DFT results

orthorhombic TaTiSi2 (space group No. 65) (on the lattice of ZrTiSi2) was studied in PBEsol, where its density of states within about 0.2 eV of the Fermi level equals 0.597 states/eV per atom.

trigonal AlBNSb (space group No. 156) was studied in revTPSS, where its density of states within about 0.2 eV of the Fermi level equals 0.262 states/eV per atom.

LaAl2Ge2 (space group P-3m1) (+1.5% biaxial strain in the (0001) plane) was studied in PBE, where its density of states within about 0.2 eV of the Fermi level equals 0.355 states/eV per atom, its energy relative to the unstrained cell equals 3.276 meV/atom and its mean in-plane stress, positive in tension equals 1.488 GPa.

Within LDA, trigonal RhCu2 (space group No. 164) is found to have a density of states within about 0.2 eV of the Fermi level of 0.839 states/eV per atom.

cubic Mo3Si (space group No. 223) (on the lattice of Cr3Si) was studied in PBEsol, where its density of states within about 0.2 eV of the Fermi level equals 0.392 states/eV per atom.

Within RPBE, monoclinic Pt3NiSi4 (space group No. 6) (+2% biaxial strain in the (001) plane) is found to have a density of states within about 0.2 eV of the Fermi level of 0.262 states/eV per atom.

monoclinic CoGe (space group C2/m) (-0.8% biaxial strain in the (001) plane) was studied in PBEsol, where its density of states within about 0.2 eV of the Fermi level equals 0.544 states/eV per atom, its energy relative to the unstrained cell equals 1.808 meV/atom and its mean in-plane stress, positive in tension equals -2.680 GPa.

Within PBE, a 2D sheet of ordered ReS0.5Se1.5 is found to have a density of states within about 0.2 eV of the Fermi level of 0.264 states/eV per atom.

rhombohedral LuSnPBr (space group No. 160) (+0.75% uniaxial strain along [0001]) was studied in PBE, where its density of states within about 0.2 eV of the Fermi level equals 0.575 states/eV per atom and its mean Fermi velocity equals 2.470 10⁵ m/s.

Within WC, orthorhombic FePtNi2 (space group No. 47) (+0.8% biaxial strain in the (001) plane) is found to have a density of states within about 0.2 eV of the Fermi level of 1.101 states/eV per atom, a mean Fermi velocity of 2.616 10⁵ m/s, a spin polarisation near the Fermi level of -55.75 % and a largest spin moment on one atom of 2.801 μB.

CSi3 (space group Pmma) was studied in PBEsol, where its density of states within about 0.2 eV of the Fermi level equals 0.137 states/eV per atom.

monoclinic CoNi3Ge2Si2 (space group No. 6) (+2.4% biaxial strain in the (001) plane) was studied in PBE, where its density of states within about 0.2 eV of the Fermi level equals 0.303 states/eV per atom.